{"formula": "amorphous Ta2O5 with 4.7 OH per nm², carrying the product of O-H* + Ru(EtCp)(dmpd) → O-Ru(EtCp)* + Hdmpd", "case": "reaction Ru(EtCp)* + H2 → RuH(EtCp)* + H* (with that H on an atom that held the fragment), 1.27 nm² cell, gas at 10 Pa", "xc": "transition-state theory on ωB97M-V//r²SCAN+rVV10", "remark": "not checked against measurements; one patch of a glass that a learned potential made; the precursor's own reaction is doubtful; the slab has a lower form", "decadic logarithm of the reverse reaction rate constant, k in s⁻¹, at 250 °C": 7.8}
{"formula": "a-HfO2 (6.7 OH/nm²)", "case": "reaction HfCl4 → HfCl3* + Cl* at a full inhibitor layer of butanoic acid (bound by nPrCOOH + OH* → C4H7O2* + H2O; 5.0 per nm²), 1.19 nm² supercell, gas pressure 10 Pa", "xc": "transition-state theory on optB88-vdW//r²SCAN+rVV10", "remark": "not checked against measurements; from a constrained structure, not a true saddle; in the adsorbed product the ligand only bridges to the surface; one patch of a glass that a learned potential made; other bonds change too; the inhibitors move aside, over an unknown barrier; the top may be a constrained point on the way into the layer; the top of the way in, as none of the reaction's own was located; with estimated vibrations", "decadic logarithm of the reverse reaction rate constant, k in s⁻¹, at 250 °C": -0.9}
{"formula": "clean (110) surface of molybdenum", "case": "reaction MoF6 → MoF5* + F* at a full inhibitor layer of butanal (bound by butanal → C4H7O* + ½ H2; 5.9 per nm²), 1.54 nm² supercell, gas pressure 10 Pa", "xc": "transition-state theory on r²SCAN+rVV10", "remark": "not checked against measurements; each molecule is taken to wait as the bound ion; from a constrained structure, not a true saddle; the inhibitors move aside, over an unknown barrier; the top may be a constrained point on the way into the layer; with estimated vibrations", "decadic logarithm of the reverse reaction rate constant, k in s⁻¹, at 400 °C": 0.2}
{"formula": "amorphous Si3N4 with 4.3 NH2 and 4.3 NH per nm²", "case": "reaction C8H18O3P* + H* → C8H18 + HO3P* at a full inhibitor layer of octylphosphonic acid (bound by OctPO3H2 + NH2* → PC8H18O3* + NH3; 4.3 per nm²), 1.16 nm² cell", "xc": "transition-state theory on optB88-vdW//r²SCAN+rVV10", "remark": "r2SCAN+rVV10 missed its lab check on layers' densities and losses; its edge-sharing tetrahedra may be unusually reactive; one patch of a glass that a learned potential made; other bonds change too; the slab has a lower form", "decadic logarithm of the reverse reaction rate constant, k in s⁻¹, at 250 °C": 9.8, "common logarithm of k_des in s⁻¹ for the volatile product at 250 °C": 10.7}
{"formula": "pristine TiN(100)", "case": "reaction GaMe3 → C3H8Ga* + H* (by C-H scission, on the surface's metal atoms; GaMe3 = trimethylgallium) at a full inhibitor layer of aniline (bound by aniline → C6H6N* + ½ H2; 4.5 per nm²), 1.78 nm² supercell, gas pressure 10 Pa", "xc": "transition-state theory on optB88-vdW//r²SCAN+rVV10", "remark": "not checked against measurements; from a constrained structure, not a true saddle; other bonds change too; with estimated vibrations", "decadic logarithm of the reverse reaction rate constant, k in s⁻¹, at 250 °C": 12.3}
{"formula": "Si0.5Ge0.5(100), with OH on each dimer's Si and H on its Ge, on alternate sides of the row", "case": "reaction OH* + aniline → NHPh* + H2O, 1.22 nm² cell, gas at 10 Pa", "xc": "transition-state theory on optB88-vdW//r²SCAN+rVV10", "remark": "r2SCAN+rVV10 missed its lab check on sticking probabilities; a higher saddle may lie on the way; one random arrangement of the alloy", "decadic logarithm of the reverse reaction rate constant, k in s⁻¹, at 250 °C": 0.6}
{"formula": "clean (0001) surface of cobalt", "case": "reaction [C4H9O3P]H* + MoCl5 → [C4H9O3P]MoCl4* + HCl at a full inhibitor layer of butylphosphonic acid (bound by BuPO3H2 → PC4H10O3* + ½ H2; 5.4 per nm²), less one molecule per cell,, 1.47 nm² supercell, gas pressure 10 Pa", "xc": "transition-state theory on optB88-vdW//r²SCAN+rVV10", "remark": "not checked against measurements; an upper limit; each molecule is taken to wait as the bound ion; from a constrained structure, not a true saddle; its electronic state is in doubt; the top may be a constrained point on the way into the layer; with estimated vibrations", "decadic logarithm of the reverse reaction rate constant, k in s⁻¹, at 400 °C": 7.3}
{"formula": "clean (100) surface of copper", "case": "reaction HfCp(NMe2)3 → C11H22HfN3* + H* (by C-H scission; HfCp(NMe2)3 = (cyclopentadienyl)tris(dimethylamido)hafnium), 1.01 nm² supercell, gas pressure 10 Pa", "xc": "transition-state theory on rev-vdW-DF2//r²SCAN+rVV10", "remark": "this method missed its lab check on sticking probabilities; crowded by its periodic images", "decadic logarithm of the reverse reaction rate constant, k in s⁻¹, at 250 °C": 6.7, "base-10 logarithm of the reactive sticking coefficient, 250 °C": -8.2}
{"formula": "a-SiO2 (4.1 OH/nm²)", "case": "reaction O-[C10H23Si]* + HfCp(NMe2)3 → O-Hf(C5H5)(NMe2)2* + [C10H23Si]NMe2 (HfCp(NMe2)3 = (cyclopentadienyl)tris(dimethylamido)hafnium) at a full inhibitor layer of (dimethylamino)dimethyl(octyl)silane (bound by SiMe2(nOct)(NMe2) + H* → SiC10H23* + C2H7N; 2.8 per nm²), 1.45 nm² supercell, gas pressure 10 Pa", "xc": "transition-state theory on rev-vdW-DF2//r²SCAN+rVV10", "remark": "not checked against measurements; a higher saddle may lie on the way; a spectator ligand has slipped on or left its metal; an unconfirmed saddle; one patch of a glass that a learned potential made; the slab has a lower form; with estimated vibrations", "decadic logarithm of the reverse reaction rate constant, k in s⁻¹, at 250 °C": 8.9}
{"formula": "bare amorphous Al2O3", "case": "reaction Ru(PhEt)(Et-chd) → Ru(PhEt)* + Et-chd (Ru(PhEt)(Et-chd) = (1-ethyl-1,4-cyclohexadiene)(ethylbenzene)ruthenium), 1.11 nm² cell, gas at 10 Pa", "xc": "transition-state theory on optB88-vdW//r²SCAN+rVV10", "remark": "r2SCAN+rVV10 missed its lab check on sticking probabilities; a higher saddle may lie on the way; a lower path may exist; crowded by its periodic images; one patch of a glass that a learned potential made; the saddle may be that of another motion", "decadic logarithm of the reverse reaction rate constant, k in s⁻¹, at 250 °C": 6.1, "base-10 logarithm of the reactive sticking coefficient, 250 °C": -1.9}
{"formula": "bare W(110)", "case": "reaction HfCl4 → HfCl3* + Cl* at a full inhibitor layer of CF3C2H4SH (bound by CF3C2H4SH → C3H4SF3* + ½ H2; 6.1 per nm²), 1.48 nm² cell, gas at 10 Pa", "xc": "transition-state theory on optB88-vdW//r²SCAN+rVV10", "remark": "not checked against measurements; a higher saddle may lie on the way; a product has no bond to the surface, and might desorb; an inhibitor lifts off the surface, over an unknown barrier; from a constrained structure, not a true saddle; includes a rearrangement of the surface; the inhibitors move aside, over an unknown barrier; the top may be a constrained point on the way into the layer; with estimated vibrations", "decadic logarithm of the reverse reaction rate constant, k in s⁻¹, at 250 °C": -11.5}
{"formula": "clean (111) surface of platinum", "case": "reaction HfCl4 → HfCl3* + Cl* at a full inhibitor layer of butanethiol (bound by BuSH → C4H9S* + ½ H2; 5.4 per nm²), less one molecule per cell,, 1.67 nm² supercell, gas pressure 10 Pa", "xc": "transition-state theory on optB88-vdW//r²SCAN+rVV10", "remark": "not checked against measurements; from a constrained structure, not a true saddle; the inhibitors move aside, over an unknown barrier; the top may be a constrained point on the way into the layer; with estimated vibrations", "decadic logarithm of the reverse reaction rate constant, k in s⁻¹, at 250 °C": 12.3}